Calculated properties

When the reaction NiCp(NO)* → Ni(cyclo[CCHCHCHCH])(NO)* + H* on Ni/Si-terminated NiSi(111) precovered with 5.2 CH3 per nm² (cell cross-section 1.16 nm^2) is calculated with harmonic transition-state theory on r²SCAN+rVV10//rev-vdW-DF2 (remark: the same calculation in rev-vdW-DF2 missed its lab check on clean surfaces' barriers; the barrier may be too high, as the path starts above the reactants' lowest state; the layer rearranges into a higher form than its reference, and a lower one may exist; may be too fast, as any rise to the separated fragments isn't counted), the log10 γ (reaction probability per gas-phase collision with the surface, no blocking by the layer, 300 °C) is -10.5.

When the pre-reaction complex of the gas-phase protolysis TaI5 + CH3SH → Ta(CH3S)I4 + HI (singlet state) is calculated with ωB97X-D3(BJ), the scissile Ta–I bond distance is 2.68 Å, the Mayer bond order of the reaction's scissile Ta–I bond is 1.16, the scissile H–S bond distance is 1.34 Å, the Mayer bond order of the reaction's scissile H–S bond is 0.94, the d(Ta–S) for the bond formed by the reaction is 2.70 Å and the Mayer bond order (MBO) of the Ta–S bond created during the reaction is 0.53.

We ran DFT (r2SCAN) on an oxygen interstitial (O_i) in ordered Hf0.5Zr0.5O2 in Pc (polar orthorhombic phase, Hf and Zr in alternate (001) planes, charge -2, C1 symmetry, local vibrational mode: the only one) (remark: may lie within the host's longitudinal optical band) and found that its kinetic energy fraction of the mode localized on an O atom near the defect is 0.26, its mode kinetic energy fraction on O at 2.29 Å from the defect's O is 0.15, its mode kinetic energy fraction on O at 2.38 Å from the defect's O is 0.14, its proportion of the vibrational mode's kinetic energy localised on the oxygen of the defect is 0.11 and its mode kinetic energy fraction on O at 2.43 Å from the defect's O is 0.04.

When the first transition structure for solution-phase (water) acid hydrolysis of the Si–N linkage of SiF3–NHSiH3, a silicon nitride cluster model, with H3O⁺ (4 further explicit waters, etchant at 1 mol/L, associative path; at this point: Si-O forms) is calculated with B3LYP-D4/C-PCM, the Si–N(leaving group) distance is 1.684 Å, the imaginary frequency magnitude is 132 cm⁻¹, the length of the partially formed Si-O bond is 2.238 Å and the bond angle between the attacking and departing groups is 84 deg.

We ran ωB97M-V//ωB97X-D3(BJ) on the reactant complex of the gas-phase addition MoOCl3 + N2H4 → Mo(NH2NH)(OH)Cl3 (doublet) (remark: not checked against measurements) and found that its ΔH_298 with respect to the isolated reactants is -139.8 kJ/mol.

When the silicon–oxygen complex (SiGa–OP) in zinc blende GaP in F-43m (charge -1, spin 1/2, about C1 symmetry, nucleus: Ga with 3 P at 2.42 to 2.57 Å and 1 Ga at 2.81 Å, with the most spin) is calculated with hybrid DFT (HSE06) (remark: this charge is never the stable one; the isotropic part lacks core polarization), the smallest-magnitude principal value of the ⁶⁹Ga hyperfine tensor is 2460 MHz, the intermediate-magnitude principal value of the ⁶⁹Ga hyperfine tensor is 2472 MHz and the largest-magnitude principal value of the ⁶⁹Ga hyperfine tensor is 2514 MHz.

When C–SiI3 bond scission in cyclo[CH(SiI3)CHCHCHCH]* giving (Cp)* + SiI3* on Mo/Si-terminated tetragonal MoSi2(110) is calculated with optB88-vdW//rev-vdW-DF2 (remark: the same calculation in rev-vdW-DF2 missed its lab check; the path may rise further; only an estimate, as no saddle converged), the activation energy from the adsorbed reactant is 0.30 eV and the transition-state energy relative to the gas-phase reactant is -2.73 eV.

When the Mg_n cluster (n = 6) on silylated α-cristobalite SiO2(101) (OSiMe3 coverage 2.4 nm⁻², OH coverage 2.4 nm⁻²) (unreacted with the surface) is calculated with rev-vdW-DF2 (remark: the same calculation in r2SCAN+rVV10 missed its lab check; may include a change of the surface itself; an atom lies within the surface; rests on an intact structure that is metastable against reacting with the surface; the flat form isn't level), the flat-lying to heaped or upright conversion energy is -0.61 eV.

We ran ωB97M-V//ωB97X-D3(BJ) on the gas-phase dissociation VH(OEt)3 → VH(OEt)2 + OEt (remark: not checked against measurements; a structure keeps a stray imaginary mode) and found that its bond dissociation energy at 0 K is 3.20 eV.

We ran PBE0-D4//rev-vdW-DF2 on solid Bi(C5H9O)3 (C5H9O has SMILES CC(C)=CC[O-]) (molecules joined by long bonds, space group P21/c, 4 formula units per primitive cell) (remark: the same calculation in rev-vdW-DF2 missed its lab check on differences between like compounds; the crystal's bond lengths may be wrong, to judge by measurements) and found that its E_sub (no ZPE or thermal corrections) is 171.4 kJ/mol, its enthalpy of sublimation at 298 K, estimated as the static sublimation energy minus 2RT is 166.5 kJ/mol and its ΔE_disp (D4 part of the static sublimation energy) is 126.3 kJ/mol.

When Bi at the Σ7 (321)[-111] symmetric tilt grain boundary in bcc Mo (one solute atom per 0.93 nm²) is calculated with DFT-PBEsol (remark: the same calculation in r2SCAN missed its lab check), the solute segregation energy to the lowest-energy site from a substitutional site in bulk Mo (negative if bound) is -1.63 eV.

When the reaction NbF5* → NbF4* + F* on Si-terminated NbSi2(10-12) precovered with 9.8 H per nm² (1.53 nm² cell) is calculated with harmonic transition-state theory on r²SCAN+rVV10//rev-vdW-DF2 (remark: the same calculation in rev-vdW-DF2 missed its lab check on clean surfaces' barriers; the layer rearranges into a higher form than its reference, and a lower one may exist; may be too fast, as any rise to the separated fragments isn't counted), the log10 γ (reaction probability per gas-phase collision with the surface, no blocking by the layer, 300 °C) is -3.0.

When the vacancy–oxygen complex (V_Cu–O_i) in Cu3Al intermetallic in Pmmn (vacant Cu 2b position, lattice parameter a < b) is calculated with DFT (r2SCAN) (remark: not checked against measurements; a lower pair with a displaced host atom isn't counted), the relative formation energy of O (most stable site = 0) under extreme Cu-rich conditions, at which a native defect forms at no energy cost is 0.07 eV, the relative formation energy of O (most stable site = 0) under extreme Al-rich conditions, at which a native defect forms at no energy cost is 0.00 eV and the defect formation energy relative to the lowest-energy O site, with chemical potentials halfway between their extremes is 0.00 eV.

When polar orthorhombic (Pca21) ZrO2 with Al on 6.25% of the cation sites and Ta on 6.25% of the cation sites (clamped to the polar phase's (001) plane at +2% biaxial strain, in its own lowest orientation, one quasi-random Zr28Al2Ta2O64 cell) is calculated with DFT (LDA) (remark: not checked against measurements), the computed band-gap energy (counting any defect levels) is 3.71 eV.

We ran r²SCAN on r²SCAN+rVV10 geometries on a free-standing (101) slab of tetragonal (P42/nmc) ZrO2 with 6 cation layers (indexed on a 3.6 × 3.6 × 5.2 Å cell, with 2 H2O taken up on each face, doped with 1 Si for Zr per 45 Å² cell, dopants in the second cation layer) (remark: the same calculation in r2SCAN+rVV10 missed its lab check) and found that its silicon segregation energy ΔE_seg (zero at the film center, negative = more stable) is -0.421 eV per Si.

When vacancy-mediated migration of bismuth in niobium carbide NbC in Fm-3m (substituting for C, as a complex with a vacant C site) is calculated with DFT (r2SCAN) (remark: not checked against measurements), the solute–vacancy binding energy (positive = attractive) is 0.02 eV.

When the reaction AsH3(g) + CH3* → AsH2* + CH4(g) (exchange with a surface group; the molecule's H atom bonds to the surface group's C atom, and the rest of the molecule stays on the surface) at a surface In atom on otherwise clean InP(111)A-2×2 (a neighbouring P bears H, 1.80 nm² cell) is calculated with r²SCAN+rVV10, the d(H–C) at the TS (bond formed) is 1.52 Å, the transition-state interatomic distance of the As–H bond broken in the reaction is 1.77 Å, the transition-state interatomic distance of the In–C bond broken in the reaction is 2.37 Å and the lower bound on the imaginary frequency of the transition state is 1087 cm⁻¹.

When Si2Cl6 adsorbed on bare Al(111) (coverage 0.91 per nm², reacted: split into Si2Cl5 (on Al) and Cl (on Al), 1 Si-Cl bond opened) is calculated with rev-vdW-DF2 (remark: the same calculation in r2SCAN+rVV10 missed its lab check; other products may be lower), the ΔE_ads, reactive, from the gas phase (exothermic < 0) is -1.44 eV.

When a Ge vacancy near the SiO2/Si0.75Ge0.25(001) interface (Si0.75Ge0.25 strained to Si) (distance into Si0.75Ge0.25 from interface 2: 6.1 Å, first coordination shell of 1 Ge and 3 Si) is calculated with hybrid DFT (HSE06) (remark: one site in one model), the M_tot (spin) for charge state -1 is 1 μ_B, the shortest distance between neighboring atoms across the vacancy, Si-Ge, charge state -1 is 3.08 Å and the peak single-atom spin from Hirshfeld population analysis, on Si, in the -1 charge state is 0.28 μ_B.

We ran r²SCAN+rVV10 on the reaction Si-O + HBr → Si-Br + H-O of one molecule with one Si-O bond in amorphous SiOCN with 11 at.% H (Si40O40N18C10H14 model) (at one 1.67 Å bond picked for a low product, with the attacked Si bonded to 3 O and 1 C, and the leaving O to 2 Si at an angle of 153° to the bond, with the molecule beside it, before it reacts) (remark: the glass is a bond-switching model) and found that its attacked-Si Bader charge is 3.13 e, its q_Bader(leaving O) is -1.64 e, its partial charge (Bader) on the molecule's Br is -0.19 e and its net atomic charge of the transferred H from Bader analysis is 0.20 e.

When W at the Cu(111)/C-terminated 3C-SiC(-1-1-1) coincidence interface (site of lowest segregation energy, one solute atom per 0.72 nm², near-coincidence match of 13:9 surface cells, in-plane rotation 13.9°, misfit accommodated by straining SiC -1.4% and -1.4%) is calculated with DFT (r2SCAN) (remark: an idealized interface, with no sites tried inside the SiC), the closest W-C separation at the solute atom is 2.21 Å, the closest W-Cu separation at the solute atom is 2.52 Å, the closest W-Si separation at the solute atom is 2.73 Å, the net Bader charge of the W solute is 1.12 e, the atomic magnetic moment of the W solute, Hirshfeld partitioning is 0.21 μ_B and the W solute Voronoi volume is 11.5 Å^3.

We ran RPBE on r²SCAN geometries on a struck O lattice atom in indium gallium zinc oxide InGaZnO4 (layered Ga/Zn-ordered phase, axes b < a < c, first shell 1 Ga and 3 In, N = 182, 0 K, initial velocity along [-0.93 1 -0.13], 51° from the nearest neighbour bond, O atom 3.3 Å along the track at 0.7 Å impact parameter, one trajectory, recoil energy 20.6 eV) (remark: not checked against measurements; may be off, as a trajectory didn't conserve energy well) and found that its excess potential energy ΔE_pot over the pristine lattice at the trajectory's highest-energy snapshot is 15.35 eV.

We ran binary-encounter-Bethe (BEB) theory on Hartree-Fock orbitals with an ωB97M-V threshold on gaseous SbH2(OiPr) (name: dihydrido(isopropoxo)antimony) (remark: not checked against measurements) and found that its ⟨σ_ion v⟩ for Maxwellian electrons at kT_e = 2 eV is 3.8e-16 m³/s and its ⟨σ_ion v⟩ for Maxwellian electrons at kT_e = 5 eV is 2e-14 m³/s.

When the gas-phase oxidative addition Rh(hfac)(CO)2 + HCl → RhH(hfac)Cl(CO)2 (hfac: hexafluoroacetylacetonate) is calculated with transition-state theory with Eckart tunneling on r²SCAN-D4//ωB97X-D3(BJ) (remark: the same calculation in ωB97M-V missed its lab check on rates; may be far slower at low pressure), the log₁₀[k∞(100 °C)/(cm³ molec⁻¹ s⁻¹)] is -22.5, the log₁₀[k∞(200 °C)/(cm³ molec⁻¹ s⁻¹)] is -20.5, the log₁₀[k∞(300 °C)/(cm³ molec⁻¹ s⁻¹)] is -19.2 and the log₁₀[k∞(400 °C)/(cm³ molec⁻¹ s⁻¹)] is -18.2.